amorphous GaZnO_x (Ga/Zn = 5/1), O atom (bonded to 2 Ga and 1 Zn; 3.18 Å from the defect) at an O vacancy holding one H (charge +1; as H on metal; the missing O was bonded to 3 Ga; nearest metals Ga at 1.7 Å, Ga at 2.3 Å, Ga at 2.5 Å, Ga at 2.9 Å and Ga at 3.3 Å)
functional: HSE06 on r2SCAN geometries
remark: such values missed their lab check; a learned potential made the glass
C_Q(¹⁷O): 6.54 MHz

NbSi2 [P6222], Fe on Nb's site
functional: RPBE on r2SCAN geometries
remark: not checked against measurements
Fe impurity formation energy, referenced to bulk Fe and bulk Nb: 1.87 eV

Ru [P6₃/mmc], ordered alloy formed by replacing 1 out of every 16 Ru atoms with Ga, neutral Ru15Ga cell of symmetry P-6m2, in tension along [0001], other stresses relaxed
functional: r2SCAN
remark: run without spin, though a magnetic state lies lower at the highest stress
true stress in tension at 1% strain: 4.79 GPa
true stress in tension at 2.5% strain: 11.5 GPa
true stress in tension at 5% strain: 21.1 GPa
true stress in tension at 7.5% strain: 28.3 GPa
true stress in tension at 10% strain: 31.9 GPa
true stress in tension at 12.5% strain: 31.9 GPa

α-quartz SiO2 [P3221], C on Si's site next to interstitial K, in its lowest form at each charge
functional: DD-r2SCAN
remark: not checked against measurements
(+1/0) CTL above the VBM: 7.01 eV

4H-SiC [P6₃mc], beryllium–scandium defect pair (BeSi–ScSi), 4H polytype, charge -2, spin 1/2, on the hexagonal site of Si and the quasi-cubic site of Si, about Cs symmetry, nucleus: Sc with 5 C at 2.10 to 2.79 Å, part of the defect, 2.11 Å from the atom with the most spin
functional: DD-PBE0 on HSE06 geometries
remark: not checked against measurements
nuclear quadrupole coupling constant of ⁴⁵Sc: 11.5 MHz

a Ga vacancy with added 3 H near the interface of Al2O3 on GaN(0001), 0.8 Å into the GaN from interface 1, the Ga face, (0001), of GaN against Al2O3
functional: HSE06
remark: one site in one model; a metastable level; the defect moves or rebonds away from this site; includes a wider rearrangement of the stack; an unsure charge correction; this method missed its lab check
thermodynamic charge-state transition energy (+4/+3) from the valence band top of GaN: 1.06 eV

excess Mo atom in non-crystalline As₂Se₃, charge +3, Fermi level at mid-gap, mean over cells' lowest sites
functional: r2SCAN
remark: not checked against measurements; a learned potential made the glass; the guest binds to a flaw of the glass in some cells
dissolution energy relative to bulk Mo: 1.40 eV
formation energy with μ_Mo set to the energy of an isolated Mo atom: -4.22 eV

third intermediate in the aqueous oxidation of the Zn-S bond of Zn(OH)(H2O)2-SH (a cluster model of ZnS) by Br2, 3 further explicit waters, etchant at 1 mol/L, multistep oxidation; at this point: with the bond whole and a new group other than water on the metal after the oxidant has split
functional: ωB97M-V/SMD//B3LYP-D4
Wiberg index of the scissile Zn–S bond to the leaving group: 0.31
charge of the central Zn in Knizia's intrinsic atomic orbital scheme: 1.43 e
IAO charge on the leaving S: -0.61 e
Wiberg bond index of the newly formed Zn–Br bond: 0.25

diamond-cubic Ge [Fd-3m], N on Ge's site next to interstitial O, at the measured lattice, charge +1, Cs symmetry, local vibrational mode: the 5th highest of 5
functional: r2SCAN
ν_harm(¹⁵N) − ν_harm(¹⁴N) for isotopic substitution of the defect N: -10.3 cm⁻¹

substitutional Cl at the O site in a-InGaZnO with In:Ga:Zn = 4:1:1, mean over sites
functional: DD-PBE0
remark: a learned potential made the glass; not checked against measurements; a lower hop is often missed; one hop doesn't show how mobile it is; the sites that gave a value needn't be typical
minimum migration barrier for a single Cl hop in the +1 charge state: 1.05 eV

O interstitial near the amorphous Al₂O₃/amorphous In₃GaZn₂O₈ interface, 2.7 Å into the amorphous In3GaZn2O8 from interface 1, bonded to 1 In + 1 O + 1 Zn at charge +1, bonded to 2 Ga + 1 In at charge -2
functional: HSE06
remark: one site in one model; the glass itself may hold the carrier; the defect moves or rebonds away from this site; not converged with the cell's size; this method missed its lab check; includes rebonding
total mass-weighted displacement, 0/-2: 24.3 amu^½ Å

Cr adatom on free-standing monolayer black phosphorus
functional: HSE06
remark: the same atoms are lower as another defect; such values missed their lab check
(+1/0) CTL above the VBM: 0.93 eV
(+1/0) CTL below the CBM: 0.67 eV
CTL (+1/0) w.r.t. vacuum: -4.53 eV

interstitial H near the interface of amorphous Al2O3 on amorphous SiO2, 4.3 Å into the amorphous SiO2 from interface 2, bonded to 1 O at charge +1, bonded to 1 Si at charge -1, Fermi level at the VBM of amorphous Al2O3, against H2 molecules
functional: HISS
remark: one site in one model; not checked against measurements
formation energy of the defect with charge q = -1: 6.32 eV

near-interface P–H complex (P on the Si site) in Al₂O₃/Si(001), 3.2 Å into the Si from interface 1, the upper (001) face of Si against Al2O3
functional: HSE06
remark: one site in one model; the passivant doesn't stay bonded at the defect
net spin magnetic moment in charge state +2: 0.00 μB

BAs [F4̄3m], in shear on (001) along [110], other stresses relaxed
functional: HSE06 on r2SCAN geometries
remark: the same calculation in r2SCAN missed its lab check
ideal shear strength τ_max (estimated at the strain where the r2SCAN stress peaks): 31.8 GPa

bare TiN(100) surface, Cl atom (in Cl3Si; bonded to Si) of the adsorbed product of the step SiCl3* → SiCl2* + Cl* (earlier: Si2Cl6 dissociates at its bond to SiCl3; SiCl3 = trichlorosilyl), coverage 0.86 per nm²
functional: r2SCAN ΔSCF on r2SCAN+rVV10 geometries
remark: its lab check passed, but had no case like this; the program warned about the relaxation's electronic state; the product may have lower forms; a charge-transfer final state, so the main line may lie higher
Cl 2p3/2 binding energy (referenced to the Fermi level, calibrated to one measured line): 199.76 eV

the reaction MoF5* → MoF4* + F* on Si-terminated tetragonal MoSi2(112) precovered with 14.5 F per nm², 1.24 nm² cell
functional: RPBE//rev-vdW-DF2
remark: the layer has a lower arrangement that the search missed; the surface itself rearranges; counts from the reactant's rearranged layer; the top may be too high, as its layer is in a higher form than the reactant's; may include a further rebuilding of the surface
transition-state energy relative to the gas-phase reactant: 3.22 eV

B–O bond scission by H₃PO₄(aq) in the B(OH)₂-OSi(OH)₃ cluster model of borosilicate glass, no further explicit waters, etchant at 1 mol/L, associative path
functional: ωB97M-V/SMD//B3LYP-D4
remark: this method missed its lab check
electronic energy of the entrance-channel complex relative to the separated-reactant asymptote: -51.3 kJ mol⁻¹
electronic energy of TS1 (B–O bond formation and H transfer) relative to the separated reactants: 11.5 kJ mol⁻¹
electronic energy of INT (adduct) relative to infinitely separated reactants: -5.3 kJ mol⁻¹
relative electronic energy of TS2 (B-O scission, separated reactants as zero): -6.1 kJ mol⁻¹
electronic energy of the post-reaction complex with respect to the separated reactants: -36.8 kJ mol⁻¹

GeO2 on Ge(001), Ge atom (bonded to 5 O at 1.75 to 2.00 Å; 3.3 Å from the defect's centre; 2.9 Å into the amorphous GeO2 from the interface) at interstitial H (charge -1; 0.1 Å into the amorphous GeO2 from the interface) in a stack
functional: PBEsol ΔSCF on HSE06 geometries
remark: atoms' shifts narrowly missed their lab check; one small model of the interface; includes a wider rearrangement of the stack; atoms move off their sites
Ge 2p core-level shift (CLS) referenced to the same atom in the defect-free cell: -0.45 eV
ΔE_B^initial(Ge 2p) vs. the same atom without the defect: -0.54 eV
core-hole screening contribution to the Ge 2p shift with respect to the same atom in the absence of the defect: 0.09 eV

ZnTe, chlorine–hydrogen defect pair (Cl_{Te}–Hᵢ), charge 0, C2v symmetry, local vibrational mode: the 3rd highest of 4, a bend or wag of H across its bonds to Zn and Zn
functional: RPBE at r2SCAN's lattice
ω_harm (64-site cell, 1 k-point): 501 cm⁻¹

HfZrO₄ [Pc], carbon–lanthanum defect pair (CO–LaHf), polar orthorhombic phase, Hf and Zr in alternate (001) planes, charge +1, at a 4-fold site of O, C1 symmetry, atom: the defect's C, with 2 O, 2 Zr, 1 Hf and 1 La as neighbours
functional: r2SCAN
ω_E (stiffest axis, all other atoms clamped): 780 cm⁻¹
Einstein wavenumber along the intermediate principal axis (all other atoms fixed): 657 cm⁻¹
ν̃_E (softest axis, all other atoms fixed): 549 cm⁻¹

Ge,Ce-codoped polar orthorhombic Hf₀.₅Zr₀.₅O₂ (Pca2₁) with 6.25% Ge and 6.25% Ce on the cation sites, stress-free, one quasi-random Hf14Zr14Ge2Ce2O64 cell, uniform polarization reversal with oxygen crossing the cation planes, through Pbcm
functional: LDA
remark: not checked against measurements
polarization switching barrier: 139.0 meV per formula unit
energy of the polarization-reversed state with respect to the starting state, for a fixed dopant arrangement: -5.6 meV per formula unit
spontaneous polarisation along c, taken as half the switched charge: 76.2 μC/cm²

an antiparallel bilayer of GaSe-type InTe in AbbA BaaB stacking, sites lettered from the bottom, anions in capitals
functional: rev-vdW-DF2
remark: not checked against measurements; sensitive to the choice of valence shells
vertical distance between the nearest atomic planes of adjacent layers: 3.299 Å

MgO, lithium–lithium defect pair (LiMg–LiMg), charge 0, spin 1, about D2h symmetry, nucleus: Li with 4 O at 1.99 to 2.12 Å, part of the defect, 2.38 Å from the atom with the most spin, mean of 2 alike
functional: r2SCAN on HSE06 geometries
remark: HSE06, which gave the structure, may spread the hole too far
a_iso(⁷Li): -2.99 MHz
dipolar HFCC A_dip of ⁷Li (A∥ = A_iso + 2A_dip): -0.49 MHz
⁷Li quadrupolar coupling constant C_Q: -0.06 MHz
∫(ρ↑ − ρ↓) dV over the atom's Voronoi cell: -0.002 electrons